We ran B3LYP-D4/C-PCM with no outer waters on aqueous [Au(C2H8N2)2]³⁺ (square planar, singlet, ligand bound by 4 amine N; ligand, in any protonation state: ethylenediamine) and found that its r(N–H) for the most positive H is 1.028 Å, its ZPVE is 616.4 kJ/mol and its co-ordination number of the gold centre is 4.
When [Au(CH2N5)2]− in water (linear, singlet, ligand bound by 2 ring N; ligand, in any protonation state: 5-aminotetrazolate) is calculated with B3LYP-D4/C-PCM with no outer waters, the r(N–H) for the most positive H is 1.017 Å, the ZPVE is 277.9 kJ/mol and the co-ordination number of the gold centre is 2.